First-principles data

At the r2SCAN ΔSCF on r2SCAN+rVV10 geometries level, a surface Si atom (bonded to Si, and to 3 O of the adsorbate; 2.8 Å below the adsorbate-free surface's top heavy atom) beside reacted RuO4 (split into HORu (with H from the slab, on C) and 3 × O (on Si)) on Si(111), with one CH3 on each top Si atom (coverage 0.87 per nm²) (remark: its lab check passed, but had no case like this; other products may be lower) shows a Si 2p3/2 BE (vs. E_vac of the adsorbate-free surface, one-point calibration to experiment) of 105.15 eV, a ΔE_B(Si 2p3/2) relative to the substrate line of 2.10 eV, an initial-state contribution to the substrate-referenced silicon 2p3/2 binding-energy shift of 1.13 eV and a final-state (screening) contribution to the Si 2p3/2 binding energy shift from the substrate line of 0.97 eV.